1. Ti3Si2 in No. 127: r²SCAN intraband plasma energy at the r2SCAN level 3.47 eV, 300 K resistivity of 8-nm-wide square nanowires calculated with the r²SCAN functional 29.8 micro-ohm cm, r2SCAN electron-phonon resistivity at 77 K in the Ziman approximation 2.66 micro-ohm cm, Drude relaxation time at room temperature 13.0 fs, temperature coefficient of resistivity (TCR) due to electron-phonon scattering at room temperature, calculated with r2SCAN 0.409 % per K, resistivity ratio of the least conductive to the most conductive direction at the r2SCAN level 1.90
2. Zr8Sn4CN3 in No. 164: r²SCAN intraband plasma energy at the r2SCAN level 4.88 eV, 300 K resistivity of 8-nm-wide square nanowires calculated with the r²SCAN functional 23.6 micro-ohm cm, r2SCAN electron-phonon resistivity at 77 K in the Ziman approximation 2.87 micro-ohm cm, r2SCAN Drude scattering time τ at room temperature 9.6 fs, phonon-limited temperature coefficient of resistivity α (300 K) 0.392 % per K, resistivity ratio of the least conductive to the most conductive direction at the r2SCAN level 6.12
3. Nd2Mg7 in R-3m: r²SCAN intraband plasma energy at the r2SCAN level 3.01 eV, 300 K resistivity of 8-nm-wide square nanowires calculated with the r²SCAN functional 82.5 micro-ohm cm, r2SCAN electron-phonon resistivity at 77 K in the Ziman approximation 14.00 micro-ohm cm, r2SCAN Drude scattering time τ at room temperature 7.7 fs, temperature coefficient of resistivity (TCR) due to electron-phonon scattering at room temperature, calculated with r2SCAN 0.350 % per K, resistivity ratio of the least conductive to the most conductive direction at the r2SCAN level 1.11
4. ZrNb3C4 in No. 166: r²SCAN intraband plasma energy at the r2SCAN level 5.60 eV, 300 K resistivity of 8-nm-wide square nanowires calculated with the r²SCAN functional 49.1 micro-ohm cm, r2SCAN electron-phonon resistivity at 77 K in the Ziman approximation 4.15 micro-ohm cm, r2SCAN Drude scattering time τ at room temperature 4.5 fs, temperature coefficient of resistivity (TCR) due to electron-phonon scattering at room temperature, calculated with r2SCAN 0.414 % per K, resistivity ratio of the least conductive to the most conductive direction at the r2SCAN level 1.02
5. HfGe in No. 62: the bands' velocities (r2SCAN, with PBEsol's spin-orbit correction) intraband plasma energy at the r2SCAN level 1.85 eV
6. Tb2Ni3Si5 in No. 72: r²SCAN intraband plasma energy at the r2SCAN level 3.36 eV, 300 K resistivity of 8-nm-wide square nanowires calculated with the r²SCAN functional 37.1 micro-ohm cm, r2SCAN electron-phonon resistivity at 77 K in the Ziman approximation 2.63 micro-ohm cm, r2SCAN Drude scattering time τ at room temperature 19.1 fs, temperature coefficient of resistivity (TCR) due to electron-phonon scattering at room temperature, calculated with r2SCAN 0.395 % per K, resistivity ratio of the least conductive to the most conductive direction at the r2SCAN level 1.87
7. TmCu2Ge2 in No. 139: r²SCAN intraband plasma energy at the r2SCAN level 4.71 eV, 300 K resistivity of 8-nm-wide square nanowires calculated with the r²SCAN functional 37.2 micro-ohm cm, r2SCAN electron-phonon resistivity at 77 K in the Ziman approximation 2.47 micro-ohm cm, Drude relaxation time at room temperature 16.24 fs, temperature coefficient of resistivity (TCR) due to electron-phonon scattering at room temperature, calculated with r2SCAN 0.355 % per K, resistivity ratio of the least conductive to the most conductive direction at the r2SCAN level 1.28
8. Zr2Ta2C3 in C2/m: r²SCAN intraband plasma energy at the r2SCAN level 4.05 eV, 300 K resistivity of 8-nm-wide square nanowires calculated with the r²SCAN functional 27.0 micro-ohm cm, r2SCAN electron-phonon resistivity at 77 K in the Ziman approximation 2.02 micro-ohm cm, r2SCAN Drude scattering time τ at room temperature 15.1 fs, temperature coefficient of resistivity (TCR) due to electron-phonon scattering at room temperature, calculated with r2SCAN 0.448 % per K, ρ_max/ρ_min over crystal directions 2.23